Simulation summary

formula	space group	system	method	result
ZrHf7C4S2O2	Pm	-	vdW-DF2	density of states within about 0.4 eV of the Fermi level 0.268 states/eV per atom
Co3RhMn4	I4/mmm	neutral missing cobalt atom (site 1 of 2), vs. pure elements, 32 atoms/cell	PET-OMat-S (machine-learned potential)	formation energy 1.6 eV